When B6TeO12 [R-3] (temperature: 300) is calculated with DFT-r2SCAN, the lattice thermal conductivity in its best direction at 300 K by the Boltzmann equation in r2SCAN is 4.90 W/(m K), the mean lattice thermal conductivity with one isotope of each element at 300 K by the Boltzmann equation in r2SCAN is 4.84 W/(m K), the share of the heat-carrying phonons' scattering that is by four-phonon collisions at 300 K by the Boltzmann equation in r2SCAN is 19.3 %, the free path beyond which half of the heat is carried at 300 K by the Boltzmann equation in r2SCAN is 26.7 nm, the lattice thermal conductivity along a at 300 K by the Boltzmann equation in r2SCAN is 4.73 W/(m K) and the lattice thermal conductivity along b at 300 K by the Boltzmann equation in r2SCAN is 4.73 W/(m K).